DFT results

Task: estimate the r2SCAN+rVV10 result for vacancy-ordered double perovskite cesium hexaiodohafnate.
Answer: rate of change of the top mode's frequency with pressure 6.2 cm-1/GPa, mode gamma of the highest-energy phonon 0.60, min. Grüneisen γ (modes ≥ 50 cm-1) 0.6 and elastic bulk modulus 14 GPa

Task: estimate the r2SCAN+U result for MgNi$_{2}$AsO$_{6}$ in P1, triclinic.
Answer: F$_{vib}$ including zero-point energy at 50 K 76 meV per atom, F$_{vib}$ including zero-point energy at 100 K 76 meV per atom, F$_{vib}$ including zero-point energy at 200 K 70 meV per atom, F$_{vib}$ including zero-point energy at 298 K 58 meV per atom, F$_{vib}$ including zero-point energy at 600 K -12 meV per atom and F$_{vib}$ including zero-point energy at 1000 K -160 meV per atom

Q: What does HSE06 give for Ca3Mo2O7 in Cc?
A: The ion-clamped dielectric constant is 5.27, the refractive index is 2.30, the double refraction is 0.073, the sub-gap reflectivity R is 0.155 and the high-frequency polarizability α$_{∞}$ is 21.4 Å³ per formula unit.

Q: What does r2SCAN give for the Pt-Al compound Pt$_{5}$Al$_{3}$ in Pbam, orthorhombic?
A: The Pt-projected mean phonon frequency is 109 cm⁻¹ and the Al-projected mean phonon frequency is 268 cm⁻¹.

Q: What does r2SCAN give for MnTiVSe4 in Cm (at 600 K)?
A: The third- to second-order force ratio F$_{3}$/F$_{2}$ in percent at classical thermal displacements is 26, the percent 4-phonon contribution to τ⁻¹ of heat-carrying phonons is 11 and the tunnelling contribution as a percentage of thermal conductivity is 15.

Task: estimate the r2SCAN result for the magnesium zinc antimonide Mg$_{2}$ZnSb$_{2}$ in P3m1, trigonal.
Answer: F$_{vib}$ including zero-point energy at 50 K 24 meV per atom, F$_{vib}$ including zero-point energy at 100 K 18 meV per atom, F$_{vib}$ including zero-point energy at 200 K -7 meV per atom, F$_{vib}$ including zero-point energy at 298 K -43 meV per atom, F$_{vib}$ including zero-point energy at 600 K -199 meV per atom and F$_{vib}$ including zero-point energy at 1000 K -464 meV per atom

Task: estimate the r2SCAN result for SrCuRuO5 in C2/c (remark: has imaginary modes; may be too low, without LO-TO splitting).
Answer: upper limit of the phonon spectrum 696 cm⁻¹

Task: estimate the HSE06 + spin-orbit coupling result for valence-band holes in spinel Y$_{2}$MgS$_{4}$ in Fd$\bar{3}$m, cubic.
Answer: maximum power factor per unit relaxation time (PF/τ) at 300 K 12 ×10¹⁰ W/(m K² s), maximum power factor per unit relaxation time (PF/τ) at 600 K 33 ×10¹⁰ W/(m K² s) and maximum power factor per unit relaxation time (PF/τ) at 900 K 48 ×10¹⁰ W/(m K² s)

Q: What does r2SCAN give for the calcium hafnium oxide Ca$_{2}$HfO$_{4}$ in Pbca, orthorhombic (at 600 K)?
A: The median phonon MFP for thermal transport is 14 nm, the v$_{median}$ of heat-carrying phonons is 2.8 km/s and the median lifetime of the phonons responsible for heat conduction is 4.7 ps.

Task: estimate the r2SCAN result for the calcium zinc tungsten nitride CaZn$_{2}$WN$_{4}$ in Pmn2$_{1}$, orthorhombic (at 600 K).
Answer: median phonon MFP for thermal transport 38 nm, v$_{median}$ of heat-carrying phonons 2.8 km/s and median lifetime of the phonons responsible for heat conduction 11 ps

Task: estimate the r2SCAN result for Ag$_{2}$Sc$_{2}$GeO$_{6}$ in C2/m, monoclinic.
Answer: rms displacement u$_{rms}$ of Ag along [100] at T = 298 K 0.145 angstrom, r.m.s. amplitude of vibration of silver parallel to the b axis at 298 K 0.121 angstrom, Ag c-axis RMS displacement at 298 K 0.091 angstrom, rms displacement u$_{rms}$ of Sc along [100] at T = 298 K 0.067 angstrom, r.m.s. amplitude of vibration of scandium parallel to the b axis at 298 K 0.065 angstrom and Sc c-axis RMS displacement at 298 K 0.118 angstrom

Task: estimate the PBEsol + spin-orbit coupling result for TaNb2Mo3 in P4/mmm.
Answer: resistivity ρ at 300 K 5 μΩ·cm

Task: estimate the r2SCAN result for the gadolinium ruthenium oxide GdRuO$_{4}$ in P$\bar{1}$, triclinic (remark: without LO-TO splitting).
Answer: maximum zone-center phonon frequency (no LO-TO splitting) 756 cm⁻¹

Q: What does r2SCAN+rVV10 and HSE06 give for Ag(O$_{2}$)F in Cmcm, orthorhombic?
A: The largest ω$_{LO}$ among the polar modes is 1418 cm⁻¹.

Task: estimate the r2SCAN+U and HSE06 result for β-sodium titanium(III) diphosphate.
Answer: frequency of the strongest IR mode 1092 cm⁻¹, highest infrared intensity among the vibrational modes 2082 km/mol, total infrared intensity 9365 km/mol and largest ω$_{LO}$ among the polar modes 1268 cm⁻¹

Task: estimate the r2SCAN+rVV10 result for Ba$_{2}$Sr$_{2}$BiSbO in I4mm, tetragonal.
Answer: upper limit of the phonon spectrum 355 cm⁻¹, highest LO phonon frequency at Γ 293 cm⁻¹, phonon band centre 116 cm⁻¹, Debye temperature from the first moment of the phonon density of states 222 K, widest gap in the phonon density of states 0 cm⁻¹ and zero-point energy (ZPE) 21.6 meV per atom

Task: estimate the HSE06 + spin-orbit coupling result for electron transport in Cu$_{2}$CdSnSe$_{2}$S$_{2}$ in Fmm2, orthorhombic.
Answer: Seebeck coefficient S at T = 300 K and doping concentration 1e+18 cm⁻³ -230 μV K⁻¹, Seebeck coefficient S at T = 300 K and doping concentration 1e+19 cm⁻³ -83 μV K⁻¹ and Seebeck coefficient S at T = 300 K and doping concentration 1e+20 cm⁻³ -24 μV K⁻¹

Task: estimate the HSE06 + spin-orbit coupling result for valence-band holes in beta-K$_{2}$Hg$_{3}$Ge$_{2}$S$_{8}$.
Answer: Seebeck coefficient S at T = 300 K and doping concentration 1e+18 cm⁻³ 460 μV K⁻¹, Seebeck coefficient S at T = 300 K and doping concentration 1e+19 cm⁻³ 266 μV K⁻¹, Seebeck coefficient S at T = 300 K and doping concentration 1e+20 cm⁻³ 100 μV K⁻¹ and Seebeck coefficient S at T = 300 K and doping concentration 1e+21 cm⁻³ 25 μV K⁻¹

Task: estimate the r2SCAN+U+rVV10 result for chromium(III) oxide chloride in Pmmn, orthorhombic (at 300 K).
Answer: cutoff frequency for 50% of the phonon heat transport in 100 nm grains 146 cm⁻¹ and cutoff frequency for 90% of the phonon heat transport in 100 nm grains 345 cm⁻¹

Task: estimate the r2SCAN and r2SCAN+rVV10 result for ZnGa2Te2Se2 in P1 (remark: signs depend on the cell's orientation).
Answer: electronic contribution to the Pockels coefficient r$_{63}$ 4.11 pm/V, electronic contribution to the Pockels coefficient r$_{52}$ 3.97 pm/V, electronic contribution to the Pockels coefficient r$_{41}$ 3.86 pm/V, electronic contribution to the Pockels coefficient r$_{43}$ 0.91 pm/V, electronic contribution to the Pockels coefficient r$_{32}$ 0.86 pm/V and electronic contribution to the Pockels coefficient r$_{22}$ 0.64 pm/V

Q: What does r2SCAN give for ordered BeTe$_{0.75}$Se$_{0.25}$ in P$\bar{4}$m2, tetragonal?
A: The ordinary refractive index is 2.568 and the refractive index for light polarized along the c axis is 2.569.

Task: estimate the r2SCAN result for Li$_{2}$EuSiO$_{4}$ in P3$_{1}$21, trigonal.
Answer: Li-projected mean phonon frequency 438 cm⁻¹, Eu-projected mean phonon frequency 107 cm⁻¹, Si-projected mean phonon frequency 579 cm⁻¹ and O-projected mean phonon frequency 459 cm⁻¹

Task: estimate the r2SCAN result for LaGeSbO$_{6}$ in P312, trigonal.
Answer: calculated E$_{gap}$ 4.5 eV

Task: estimate the r2SCAN+U result for rhombohedral lanthanum orthochromite.
Answer: rms vibrational amplitude of lanthanum along a single axis at T = 298 K 0.070 angstrom, rms vibrational amplitude of chromium along a single axis at T = 298 K 0.052 angstrom and rms vibrational amplitude of oxygen along a single axis at T = 298 K 0.087 angstrom